Computed values

When a lone Ru adatom at a B step of Ru(0001) whose edge carries Cu in every third site, the step having a triangular microfacet is calculated with transition-state theory on RPBE with PBEsol's prefactor (remark: the same calculation in r2SCAN+rVV10 missed its lab check on barriers; functionals disagree on its spin; the added element's arrangement is assumed), the per-path rate constant for interlayer hopping down the step at 25 °C is 7.8 s⁻¹, the per-path rate constant for interlayer hopping down the step at 100 °C is 1600 s⁻¹, the per-path rate constant for interlayer hopping down the step at 250 °C is 720000 s⁻¹ and the per-path rate constant for interlayer hopping down the step at 400 °C is 2.1e+07 s⁻¹.
We ran transition-state theory on RPBE with r2SCAN+rVV10's prefactor on a single Cu adatom at an Si-substituted close-packed step of Cu(100), with every second edge atom replaced by Si (remark: the same calculation in r2SCAN+rVV10 missed its lab check on barriers; the added element's arrangement is assumed) and found that its per-path rate constant for interlayer hopping down the step at 25 °C is 110000 s⁻¹, its per-path rate constant for interlayer hopping down the step at 100 °C is 3.6e+06 s⁻¹, its per-path rate constant for interlayer hopping down the step at 250 °C is 1.9e+08 s⁻¹ and its per-path rate constant for interlayer hopping down the step at 400 °C is 1.8e+09 s⁻¹.
When Ir/Ir(111), single adatom at an A-type step with alternating Ir and Sn edge atoms is calculated with transition-state theory on PBEsol with r2SCAN+rVV10's prefactor (remark: the same calculation in r2SCAN+rVV10 missed its lab check on barriers; the adatom is metastable, as it's lower once it enters or rearranges the surface; the added element's arrangement is assumed), the per-path rate constant for interlayer hopping down the step at 25 °C is 1e-05 s⁻¹, the per-path rate constant for interlayer hopping down the step at 100 °C is 0.033 s⁻¹, the per-path rate constant for interlayer hopping down the step at 250 °C is 330 s⁻¹ and the per-path rate constant for interlayer hopping down the step at 400 °C is 55000 s⁻¹.
When Rh/Rh(111), single adatom at an A-type step with alternating Rh and Mg edge atoms is calculated with transition-state theory on r2SCAN+rVV10 with PBEsol's prefactor (remark: this method missed its lab check on barriers; the adatom is metastable, as it's lower once it enters or rearranges the surface; the program warned about an electronic state; the slab's magnetism may be an artefact; the added element's arrangement is assumed), the per-path rate constant for interlayer hopping down the step at 25 °C is 3.3e-07 s⁻¹, the per-path rate constant for interlayer hopping down the step at 100 °C is 0.0021 s⁻¹, the per-path rate constant for interlayer hopping down the step at 250 °C is 45 s⁻¹ and the per-path rate constant for interlayer hopping down the step at 400 °C is 11000 s⁻¹.
We ran transition-state theory on PBEsol with r2SCAN+rVV10's prefactor on Ir adatom at a close-packed Mo(110) step (remark: the same calculation in r2SCAN+rVV10 missed its lab check on barriers) and found that its per-path rate constant for interlayer hopping down the step at 25 °C is 1.5e-09 s⁻¹, its per-path rate constant for interlayer hopping down the step at 100 °C is 2.4e-05 s⁻¹, its per-path rate constant for interlayer hopping down the step at 250 °C is 1.5 s⁻¹ and its per-path rate constant for interlayer hopping down the step at 400 °C is 700 s⁻¹.
We ran transition-state theory on RPBE with r2SCAN+rVV10's prefactor on a single Al adatom at an A-type step on Al(111) (remark: the same calculation in r2SCAN+rVV10 missed its lab check on barriers) and found that its per-path rate constant for interlayer hopping down the step at 25 °C is 2.6e+06 s⁻¹, its per-path rate constant for interlayer hopping down the step at 100 °C is 4.6e+07 s⁻¹, its per-path rate constant for interlayer hopping down the step at 250 °C is 1.2e+09 s⁻¹ and its per-path rate constant for interlayer hopping down the step at 400 °C is 7.7e+09 s⁻¹.